Simulation summary

With LDA, we obtain for the polar Pca2₁ phase of Hf0.5Zr0.5O2 with 6.25 cat.% Ca and compensating vacancies on 3.12% of O sites ((111) film at -2% biaxial strain, one quasi-random Hf15Zr15Ca2O62 cell, single domain, axis 1 the long one and 3 along the polarization as counted from fluorite) (remark: not checked against measurements) an elastic constant C44 of 84 GPa, an elastic constant C55 of 79 GPa and an elastic constant C66 of 113 GPa.
With harmonic transition-state theory on r2SCAN+rVV10//rev-vdW-DF2, we obtain for the reaction acac* → CH3C(CH)O* + CH3CO* on Ni/Si-terminated NiSi(111) (acac: acetylacetonate) (remark: the same calculation in rev-vdW-DF2 missed its lab check on barriers; the barrier may be too low, as DFT didn't follow the whole path) a log10 of the forward rate constant in s⁻¹ (200 °C) of 5.2, a log10 of the forward rate constant in s⁻¹ (300 °C) of 6.6, a log10 of the forward rate constant in s⁻¹ (400 °C) of 7.6 and a log10 of the backward rate constant in s⁻¹ (300 °C, per site at unit coverages) of 0.2.
Calculations on one Br atom on free-standing monolayer h-BN with a divacancy with HSE06-D3(BJ) on r2SCAN+rVV10 geometries (remark: r2SCAN+rVV10 missed the one such barrier measured; bonds of the sheet break open; only between two bound sites, not for getting free; leaving the opening costs more; partly strain, at r2SCAN+rVV10's lattice constant) yield a barrier to pass through the sheet from where it lands of 0.77 eV.
Calculations on the 14 non-hydroxyl O atoms (those within 4 Å of the defect) at interstitial H (charge +1; as a hydroxyl; nearest metals Zn at 2.4 Å, Ga at 2.6 Å, Ga at 2.6 Å, Zn at 2.8 Å and Zn at 2.8 Å) in amorphous Ga-Zn-O with Ga:Zn = 5:1 with r²SCAN (remark: not checked against measurements; a learned potential made the glass; without the cell's charged background, about 0.2 eV higher per unit of positive charge) yield a mean initial-state O 1s binding-energy shift (relative to the same atoms without the defect) of 0.16 eV.
Calculations on the reaction HfCp2Me2 → C12H15Hf* + H* (by C-H scission; HfCp2Me2 = bis(cyclopentadienyl)dimethylhafnium) on clean TiSi2(001) with the C54 structure (1.57 nm² cell) with RPBE//r2SCAN+rVV10 (remark: r2SCAN+rVV10 missed its lab check on barriers; a lower, reacted state exists; the slab has a lower form) yield an activation barrier (from the adsorbed state) of 1.36 eV.
With B2GP-PLYP-D3(BJ)//ωB97X-D3(BJ), we obtain for the gas-phase fragmentation of W(NO) into atomic tungsten and NO (remark: not checked against measurements; a ground state's spin is unsure) a bond dissociation energy at 0 K of 2.90 eV.
Calculations on tetrakis(dimethylamido)hafnium adsorbed on a full inhibitor layer of bis(dimethylamino)dimethylsilane (bound by SiMe2(NMe2)2 + H* → SiC4H12N* + C2H7N; 2.0 per nm²), less one molecule per cell, on β-Si3N4(0001) with 6.0 OH and 6.0 NH per nm² (1.50 nm² cell) with ωB97M-V//r2SCAN+rVV10 (remark: not checked against measurements; the slab has a lower form) yield a molecular adsorption energy (negative if bound) of -1.20 eV.
Calculations on an antiparallel bilayer of GaSe-type AlS on H-MoTe2 sliding from AbA BaaB to AbA CbbC stacking (sites lettered from the bottom, anions in capitals, strained to a common lattice) with rev-vdW-DF2 (remark: not checked against measurements) yield a lattice constant of 3.545 Å, a change in the electrostatic potential step (vacuum above minus below) of 43.5 mV and a switchable 2D polarization (half the magnitude of the change in the vertical dipole per area) of 0.193 pC/m.
Calculations on a bilayer of WSSe (S-W-Se from the bottom) on MoSSe (S-Mo-Se from the bottom) sliding from AbA BcB to AbA CaC stacking (sites lettered from the bottom, anions in capitals, strained to a common lattice) with LDA (remark: not checked against measurements) yield a peak interlayer shear stress (out of AbA BcB stacking) of 694 MPa.
Calculations on the gas-phase dissociative electron attachment e⁻ + CoCp(CO)(PH3) → Co(CO)(PH3)⁻ + Cp with PBE0-D3(BJ)//ωB97X-D3(BJ) (remark: not checked against measurements; the double hybrid and the other functionals disagree; a ground state's spin is unsure; a structure keeps a stray imaginary mode) yield a thermochemical threshold energy at 0 K of 3.04 eV.
Calculations on the reaction O-H* + ZnMe2 → O-ZnMe* + CH4 (first ligand exchange) on hexagonal wurtzite ZnO(0001) surface hydroxylated with 5.6 bridge-bonded OH per nm² (1.08 nm² cell) with HSE06-D3(BJ)//r2SCAN+rVV10 (remark: not checked against measurements; the polar slab has an unscreened field) yield an adsorption energy before reaction (negative if bound) of -1.16 eV, a reaction energy (from the separated reactants to the separated products) of -1.33 eV, a reaction energy (from the separated reactants to the adsorbed products, before desorption) of -1.57 eV and a desorption energy of the gaseous product of 0.25 eV.
Calculations on an O atom (bonded to 4 Zn; 3.39 Å from the defect) at interstitial H (charge +1; as a hydroxyl; nearest metals Ga at 2.3 Å, Zn at 2.4 Å, Zn at 2.5 Å, Zn at 2.6 Å and In at 3.1 Å) in In-Ga-Zn oxide (amorphous, 1:1:2 metal atomic ratio) with HSE06 on r2SCAN geometries (remark: such values missed their lab check; a learned potential made the glass; the sign means little, as η is near 1) yield a quadrupole coupling C_Q of ¹⁷O of 2.45 MHz.
Calculations on gaseous HfF4 (name: hafnium tetrafluoride) with B2GP-PLYP-D3(BJ)//ωB97X-D3(BJ) (remark: not checked against measurements) yield a vertical ionization energy of 14.96 eV, an adiabatic ionization energy of 14.25 eV, an adiabatic electron affinity of 0.40 eV and an anion vertical detachment energy of 2.09 eV.
Calculations on substitutional Fe on the B site in zinc-blende BN (neutral, 5 unpaired electrons, 1e20 defects/cm³) with r2SCAN + T-matrix and Boltzmann transport (remark: this method missed its lab check; leaves out scattering by the defect's spin or reorientation) yield a mean phonon-defect scattering rate from the force-constant change alone (3 THz) of 0.15 ns⁻¹, a mean phonon-defect scattering rate from the force-constant change alone (4 THz) of 0.51 ns⁻¹, a mean phonon-defect scattering rate from the force-constant change alone (6 THz) of 3.1 ns⁻¹, a mean phonon-defect scattering rate from the force-constant change alone (8 THz) of 14 ns⁻¹, a mean phonon-defect scattering rate from the force-constant change alone (12 THz) of 180 ns⁻¹ and a mean phonon-defect scattering rate from the force-constant change alone (16 THz) of 130 ns⁻¹.
Calculations on the gas-phase ion-pair formation e⁻ + SiCl3(dmp) → SiCl3⁻ + dmp⁺ (rearranged) + e⁻ (dmp: 3-dimethylaminopropyl) with ωB97M-V//ωB97X-D3(BJ) (remark: not checked against measurements) yield a thermochemical threshold energy at 0 K of 5.95 eV.
Calculations on the complexation equilibrium [SnCl2(H2O)4]²⁺ + Cl⁻ ⇌ [SnCl3(H2O)3]⁺ + H2O in water with ωB97M-V/SMD//B3LYP-D4 with 12 explicit outer waters (remark: this method missed its lab check; the method's mean absolute error on like measurements is 1.8 log units) yield a log10 of the binding constant at 25 °C of 3.8 and a standard Gibbs energy of reaction at 25 °C of -21.4 kJ/mol.
Calculations on an O vacancy near the interface of HfO2 on SiO2 on Si(110) (1.0 Å into the amorphous SiO2 from interface 2, the first interface of SiO2 with HfO2, at a site bonded to 2 Hf + 1 Si) with HISS (remark: one site in one model; one charge is only metastable; the same calculation in HSE06 missed its lab check) yield a transition level above valence band of Si (+1/0) of -0.12 eV.
Calculations on an In atom (bonded to 6 O; 2.83 Å from the defect) at interstitial H (charge -1; as a hydroxyl; nearest metals Ga at 2.4 Å, Zn at 2.6 Å, In at 2.8 Å, Ga at 3.1 Å and Zn at 3.3 Å) in InGaZnO4 with an amorphous structure with HSE06 on r2SCAN geometries (remark: such values missed their lab check, which had only other elements; a learned potential made the glass; metals trap two of the electrons, and in HSE06 such forms are almost never as stable as charge +1; includes a lasting rearrangement of the glass) yield a quadrupole coupling C_Q of ¹¹⁵In of -309 MHz.
With RPBE//rev-vdW-DF2, we obtain for CH3C(CH)(CH3)N adsorbed on Si-terminated hexagonal MoSi2(10-11) (remark: the same calculation in rev-vdW-DF2 missed its lab check) a formation energy (against CH4(g), NH3(g) and H2(g)) of 4.52 eV.
Calculations on the reaction C6H9* + H2O → hexyne + OH* at a full inhibitor layer of 3-hexyne (bound by hexyne → C6H9* + ½ H2; 3.3 per nm²) on bare molybdenum(110) (1.54 nm² cell) with RPBE//r2SCAN+rVV10 (remark: r2SCAN+rVV10 missed its lab check on layers' densities and losses) yield an activation barrier (from the adsorbed state) of 0.56 eV, a transition-state energy (relative to the separated reactants) of 0.75 eV, a reaction energy (from the separated reactants to the adsorbed products) of -0.30 eV, a reaction energy (from the separated reactants to the separated products) of -0.73 eV and a desorption energy of the gaseous product of -0.42 eV.
With HSE06 + Boltzmann transport with a constant relaxation time, we obtain for L12 ScRh3 (r2SCAN structure) (remark: the same calculation in r2SCAN missed its lab check on Hall coefficients for a constant mean free path; the mean Hall coefficient's sign depends on the scattering that is assumed) an ordinary weak-field Hall coefficient at 295 K (negative if electron-like) of 1.44 ×10⁻¹⁰ m³/C.
With ωB97X-D3(BJ), we obtain for the gas-phase protolysis Ru(C2H5)Cp(CO)2 + HI → RuCpI(CO)2 + C2H6 an activation entropy at 298 K and 1 bar (from separated reactants, singlet path) of -150.7 J/(mol K) and a zero-point contribution to the activation enthalpy (from separated reactants, singlet path) of -0.4 kJ/mol.
With harmonic transition-state theory on r2SCAN+rVV10//rev-vdW-DF2, we obtain for the reaction CH2OH* → CH2* + OH* on Ni-terminated δ-Ni2Si(100) (axes b < a < c) (remark: the same calculation in rev-vdW-DF2 missed its lab check on barriers) a log10 of the forward rate constant in s⁻¹ (200 °C) of 8.1, a log10 of the forward rate constant in s⁻¹ (300 °C) of 9.0, a log10 of the forward rate constant in s⁻¹ (400 °C) of 9.7 and a log10 of the backward rate constant in s⁻¹ (300 °C, per site at unit coverages) of 1.2.
Calculations on interstitial Cl in a stack of orthorhombic Hf0.5Zr0.5O2 between TiN(111) electrodes with 5.6 more O per nm² (1.5 Å from the electrode's outer plane at interface 1, 6.3×10¹³ per cm²) with PBEsol (remark: one site in one model; the defect moves or rebonds away from this site; not checked against measurements) yield a formation energy at the electrode's Fermi level (against Cl2 molecules) of -0.16 eV.